Calculations on the reaction WOF4* + Si* → WOF3* + SiF* on Si-terminated tetragonal WSi2(112) precovered with 12.9 O per nm² (simulation cell of 1.24 nm² in the surface plane) with r2SCAN+rVV10//rev-vdW-DF2 (remark: the same calculation in rev-vdW-DF2 missed its lab check on clean surfaces' barriers; the barrier may be too high, as the path starts above the reactants' lowest state; the surface itself rearranges; the layer rearranges into a higher form than its reference, and a lower one may exist; may include a further rebuilding of the surface; the clean surface was searched harder than the layer; it binds differently on the clean surface) yield a TS energy shift, covered minus clean surface, gas-referenced of 2.85 eV. With RPBE//rev-vdW-DF2, we obtain for the reaction Sc(MeCp)3* → Sc(cyclo[C(CH2)CHCHCHCH])(MeCp)2* + H* on Al/Sc-terminated Al3Sc(111) precovered with 2.5 CH3CH(CH2)CH3 per nm² (simulation cell of 2.03 nm² in the surface plane) (remark: the surface itself rearranges; the layer rearranges into a higher form than its reference, and a lower one may exist) a TS energy shift, covered minus clean surface, gas-referenced of 1.38 eV. Calculations on the ALD surface step Ir(CH2CHCH2)(CO)3* + O* → Ir(CO)3* + CH2CH(CH2)O* on Ir(211) with 7.7 nm⁻² of preadsorbed O (simulation cell of 1.82 nm² in the surface plane) with r2SCAN+rVV10//rev-vdW-DF2 (remark: the same calculation in rev-vdW-DF2 missed its lab check on clean surfaces' barriers; the clean surface was searched harder than the layer; an earlier saddle may be higher; the clean surface's cell may differ in width; the clean surface's value is doubtful) yield a TS energy shift, covered minus clean surface, gas-referenced of 2.87 eV. Calculations on the surface reaction HCOOH* → HCO* + OH* on the (211) facet of Rh precovered with 1.7 acac nm⁻² (1.78 nm² cell, acac: acetylacetonate) with RPBE//rev-vdW-DF2 (remark: the clean surface's cell may differ in width) yield a TS energy shift, covered minus clean surface, gas-referenced of -0.03 eV. With rev-vdW-DF2, we obtain for the elementary step SiH2I2* → SiHI2* + H* on the F-precovered (10.1 per nm²) Si-terminated RhSi(011) surface of MnP type, axes b < a < c (simulation cell of 1.58 nm² in the surface plane) (remark: this method missed its lab check on clean surfaces' barriers; the layer has a lower arrangement that the search missed; the barrier may be too high, as the path starts above the reactants' lowest state; the surface itself rearranges; counts from the reactant's rearranged layer; the top may be too high, as its layer is in a higher form than the reactant's; may include a further rebuilding of the surface; the clean surface's value is doubtful) a TS energy shift, covered minus clean surface, gas-referenced of 1.60 eV. Calculations on Br loss from TaBr5* to give TaBr4* and Br* on the Si-terminated (10-12) facet of TaSi2 already carrying 6.5 I adatoms per nm² (simulation cell of 1.53 nm² in the surface plane) with optB88-vdW//rev-vdW-DF2 (remark: the same calculation in rev-vdW-DF2 missed its lab check on clean surfaces' barriers; the surface itself rearranges; the layer rearranges into a higher form than its reference, and a lower one may exist; the search may have missed a lower arrangement of the layer; the clean surface was searched harder than the layer; only an estimate, as no saddle converged; it binds differently on the clean surface) yield a TS energy shift, covered minus clean surface, gas-referenced of 2.72 eV. With optB88-vdW//rev-vdW-DF2, we obtain for the reaction NbF5* → NbF4* + F* on Si-terminated NbSi2(10-12) precovered with 5.2 I per nm² (1.53 nm² cell) (remark: the same calculation in rev-vdW-DF2 missed its lab check on clean surfaces' barriers; the saddle is mainly another motion than the bond's breaking; it binds differently on the clean surface) a TS energy shift, covered minus clean surface, gas-referenced of 0.46 eV. Calculations on the reaction Pt(CH3)2(CO)2* → Pt(CH3)2(CO)* + CO* on Si-terminated PtSi(011) (axes b < a < c) precovered with 17.7 Pt per nm² (1.58 nm² cell) with rev-vdW-DF2 (remark: this method missed its lab check on clean surfaces' barriers; the clean surface's value is doubtful) yield a TS energy shift, covered minus clean surface, gas-referenced of -1.56 eV. Calculations on the reaction chd* → cyclo[CH2CHCHCHCHCH]* + H* on Ru(0001) precovered with 1.3 cod per nm² (1.59 nm² cell, chd: 1,3-cyclohexadiene, cod: 1,5-cyclooctadiene) with optB88-vdW//rev-vdW-DF2 (remark: the same calculation in rev-vdW-DF2 missed its lab check on clean surfaces' barriers; the clean surface's cell may differ in width) yield a TS energy shift, covered minus clean surface, gas-referenced of 0.33 eV. With rev-vdW-DF2, we obtain for the reaction AlH3(N(CH3)3)* → AlH2(N(CH3)3)* + H* on Al/Ir-terminated IrAl(110) precovered with 9.8 F per nm² (simulation cell of 1.02 nm² in the surface plane) (remark: this method missed its lab check on clean surfaces' barriers; the layer has a lower arrangement that the search missed; the surface itself rearranges; counts from the reactant's rearranged layer; the top may be too high, as its layer is in a higher form than the reactant's; the search may have missed a lower arrangement of the layer; may include a further rebuilding of the surface; the clean surface's value is doubtful) a TS energy shift, covered minus clean surface, gas-referenced of -1.02 eV. Calculations on the reaction Si2H6* → 2 SiH3* on Co/Si-terminated CoSi(100) precovered with 1.9 (Cp) per nm² (simulation cell of 1.56 nm² in the surface plane) with r2SCAN+rVV10//rev-vdW-DF2 (remark: the same calculation in rev-vdW-DF2 missed its lab check on clean surfaces' barriers; the slab's lower magnetic state isn't used; the clean surface's value is doubtful; the clean surface's cell may differ in width) yield a TS energy shift, covered minus clean surface, gas-referenced of -0.02 eV. With r2SCAN+rVV10//rev-vdW-DF2, we obtain for CH3CH(CH3)OH(ad) → CH3CH(CH2)OH(ad) + H(ad) on Cp/Mo(110) (Cp precoverage 2.3 × 10¹⁴ cm⁻²) (simulation cell of 1.75 nm² in the surface plane) (remark: the same calculation in rev-vdW-DF2 missed its lab check on clean surfaces' barriers; the clean surface's cell may differ in width) a TS energy shift, covered minus clean surface, gas-referenced of 0.31 eV.